Simulation summary

| crystal | symmetry | case | expt. | theory | remark | result |
|---|---|---|---|---|---|---|
| Zr2Pt2AlSb | I-42d | - | - | r2SCAN meta-GGA | signs depend on the cell's orientation | piezoelectric strain coefficient (d14) -2.9 pC/N; piezoelectric strain coefficient (d36) -2.4 pC/N |
| SrN2H4 | I41/amd | - | formation enthalpy = -83.2 kcal/mol, or -0.515 eV/atom (298 K) | r2SCAN meta-GGA | - | formation energy -0.6 eV per atom |
| V2ZrSrO8 | P-3m1 | hole transport | - | HSE06+SOC | - | Seebeck coefficient at 300 K (doping 1e+18 per cm³) 627 μV/K; Seebeck coefficient at 300 K (doping 1e+19 per cm³) 428 μV/K; Seebeck coefficient at 300 K (doping 1e+20 per cm³) 231 μV/K; Seebeck coefficient at 300 K (doping 1e+21 per cm³) 65 μV/K |
| SrMg2MoN4 | Pmn21 | - | - | r2SCAN meta-GGA | - | largest shear thickness coupling k2 9.4 %; largest clamped film e31f 0.92 C/m²; largest harvesting figure 8.6 GPa |
| AuFrSiS3 | C2/m | - | - | r2SCAN+rVV10 | - | rms displacement at 298 K (Fr, a) 0.164 Å; rms displacement at 298 K (Fr, b) 0.156 Å; rms displacement at 298 K (Fr, c) 0.204 Å; rms displacement at 298 K (Au, a) 0.154 Å; rms displacement at 298 K (Au, b) 0.159 Å; rms displacement at 298 K (Au, c) 0.136 Å |
| V3SrO7 | Pnma | absolute temperature 600 K | - | r2SCAN+U | - | median speed (heat carriers along the worst direction) 1.8 km/s; median lifetime (heat carriers along the worst direction) 2.3 ps |
| NbSr3LiO6 | R-3c | - | - | r2SCAN meta-GGA | - | nearest neighbours (Nb–O) 2.00 Å; nearest neighbours (Li–O) 2.30 Å; nearest neighbours (Sr–O) 2.48 Å |
| SnAg2Te2Se | Cmc21 | n-type conduction | - | r2SCAN+SOC | The undoped crystal's own electrons and holes change the coefficient by 10 μV/K or more up to 10¹⁸ per cm³ at 300 K, up to 10¹⁹ at 600 K and up to 10¹⁹ at 900 K, and the second set's often at heavier doping and lower temperature too. Those values hang on the gap, and on giving electrons and holes the same relaxation time. r2SCAN usually makes a gap too narrow. HSE06 gives these bands a gap of 0.37 eV | Seebeck coefficient at 300 K (doping 1e+18 per cm³) -145 μV/K; Seebeck coefficient at 300 K (doping 1e+19 per cm³) -60 μV/K; Seebeck coefficient at 300 K (doping 1e+20 per cm³) -65 μV/K |
| AgF2 | Pbcn | at 300 K | - | r2SCAN+rVV10 | - | median free path (heat carriers) 8.8 nm; median speed (heat carriers) 1.6 km/s; median lifetime (heat carriers) 5.3 ps |
| GaAgGeSe4 | I-4 | absolute temperature 600 K | - | r2SCAN+rVV10 | - | frequency below which heat is carried in 100 nm grains (50%) 30 cm-1; frequency below which heat is carried in 100 nm grains (90%) 75 cm-1 |
| MoO3 | Pc | - | - | r2SCAN meta-GGA | - | nearest neighbours (Mo–O) 1.75 Å |
| SrRuOsO6 | P312 | at 300 K | - | r2SCAN meta-GGA | - | lattice thermal conductivity 5.3 W/(m K); isotopically pure lattice thermal conductivity 5.3 W/(m K); lattice thermal conductivity in 100 nm grains 3.8 W/(m K); lattice thermal diffusivity 2.3 mm²/s; isochoric heat capacity 2.29 MJ/(m³ K); heat capacity weighted anharmonic linewidth percent of frequency 1.4 |
| Ta6CaCs2Cl18 | R-3 | - | - | r2SCAN meta-GGA | - | strongest infrared line 214 cm-1; strongest infrared line's intensity 778 km/mol; total infrared intensity 3423 km/mol; highest polar longitudinal frequency 327 cm-1 |
| NiCaSi2O6 clinopyroxene | - | absolute temperature 300 K | - | r2SCAN+U | - | frequency below which heat is carried in 100 nm grains (50%) 120 cm-1; frequency below which heat is carried in 100 nm grains (90%) 315 cm-1 |
| Ag2GeS3 | Cmc21 | - | - | r2SCAN meta-GGA | - | elastic constant (C44) 12.2 GPa; elastic constant (C55) 14.2 GPa; elastic constant (C66) 13.6 GPa |
| B19 IrW | - | - | - | r2SCAN meta-GGA | - | phonon-limited resistivity at 300 K 12 μΩ cm |